{"formula": "rhombohedral NbW2B6", "sg": "R-3m, no. 166", "xc": "RPA@r²SCAN", "remark": "doubtful: the cell and its end members may not have kept one structure", "energy relative to the composition-weighted average of NbB2 and WB2 in their P6/mmm forms [meV/atom]": -15.08}